According to r2SCAN+rVV10, a C atom (bonded to 2 C and N) of intact adsorbed aniline on clean anatase TiO2(101) surface (surface coverage 0.86 nm⁻²) has a shortest bond length C-C of 1.39 Å, a longest bond length C-C of 1.40 Å, a bond length C-N of 1.43 Å and a height above the adsorbate-free surface's top heavy atom of 2.0 Å.